We ran HSE06 on CeSnO₄ (P4/mmm) and found that its energy of mixing ΔE_mix (reference states: CeO₂ and SnO₂, both in space group Fm-3m) is 125.9 meV/atom.